triclinic GdIn31O48 in P1, No. 1 by hybrid DFT (HSE06) => computed bandgap 1.62 eV
monoclinic Mn3Al3O8 in C2/m, No. 12 by hybrid DFT (HSE06) => computed bandgap 2.84 eV
monoclinic Rb4La4Ta6ReSbO28 in Cm, No. 8 by r2SCANh => computed bandgap 1.71 eV
trigonal MgBe2Ga2N4 in P-3m1, No. 164 by DFT (r2SCAN) => computed bandgap 2.40 eV
Cu11Hg4Ge5Te20 in I-42m by DFT (r2SCAN) => computed bandgap 0.00 eV
orthorhombic copper metavanadate in Pbcn, No. 60 by hybrid DFT (HSE06) => computed bandgap 3.68 eV
hexagonal HgP2 in P63/mmc, No. 194 by hybrid DFT (HSE06) => computed bandgap 0.34 eV
tetragonal Be3WN4 in I-42m, No. 121 by G0W0 with spin-orbit coupling => computed bandgap 4.57 eV
orthorhombic Cs2AgVTe4 in Fddd, No. 70 by hybrid DFT (HSE06) => computed bandgap 1.45 eV
triclinic Sc3Ge6SbTe12 in P-1, No. 2 by DD-RSH-CAM with spin-orbit coupling => computed bandgap 0.74 eV
cubic Sc2O3 in Ia-3, start: r²SCAN by GW (G0W0 from r2SCAN) => computed bandgap 6.54 eV [measured: band gap 6.3 eV (bixbyite)]
monoclinic LiCuSc2Se4 in Pm, No. 6, start: r²SCAN by GW (G0W0 from r2SCAN) => computed bandgap 1.85 eV